Calculated properties

Ni15InAlSi7O32 (space group Cm) by r2SCAN+U → bulk modulus B0 216 GPa
In3P6N13 (space group R3m) by DFT-r2SCAN → bulk modulus B0 144 GPa
AcIrSe3 (space group Pnma) by DFT-r2SCAN → bulk modulus B0 84 GPa
TiTaVO6 (space group P42nm) by r2SCAN+U → bulk modulus B0 233 GPa
NaLaZr2O6 (space group Pmc21) by DFT-r2SCAN → bulk modulus B0 141 GPa
NiO (space group P63/mmc) by r2SCAN+U → bulk modulus B0 209 GPa [measured: NiO (NaCl type, Fm-3m): bulk modulus = 196 GPa]
spinel CdAl2O4 (space group Fd-3m) by DFT-r2SCAN → bulk modulus B0 196 GPa
Zr2Ni3Si (space group P63/mmc) by DFT-r2SCAN → bulk modulus B0 177 GPa
CsTi15O6N12 (space group P-31m) by DFT-r2SCAN → bulk modulus B0 122 GPa
ScSiSe (space group P4/nmm) by r2SCAN+rVV10 → bulk modulus B0 89 GPa
LaHfN2 (space group R-3m) by DFT-r2SCAN → bulk modulus B0 195 GPa
Pd4Bi (space group R-3m) by DFT-r2SCAN → bulk modulus B0 150 GPa
PdZrTe (space group P4/nmm) by DFT-PBEsol → bulk modulus B0 114 GPa
Ba5Nb6O18 (space group P4/mmm) by DFT-r2SCAN → bulk modulus B0 188 GPa
TaSbO4F2 (space group C2) by DFT-r2SCAN → bulk modulus B0 49 GPa
TaWN2 (space group P-6m2) by DFT-r2SCAN → bulk modulus B0 379 GPa
thallium triborate (TlB3O5) (space group C2/c) by DFT-r2SCAN → bulk modulus B0 69 GPa
Na3Ga3As4O12 (space group I-43d) by DFT-r2SCAN → bulk modulus B0 51 GPa
MnAg3In2 (space group Pm) by DFT-r2SCAN → bulk modulus B0 82 GPa
GdTa7O19 (space group P-6c2) by DFT-r2SCAN → bulk modulus B0 202 GPa
LiRh3O6 (space group Pnnm) by DFT-r2SCAN → bulk modulus B0 221 GPa
Ni2TiRe2TeO14 (space group P-31c) by r2SCAN+U+rVV10 → bulk modulus B0 62 GPa
Li2SrGeTe4 (space group I-42m) by r2SCAN+rVV10 → bulk modulus B0 30 GPa
Ta3Ge (space group P42/n) by r2SCAN+rVV10 → bulk modulus B0 218 GPa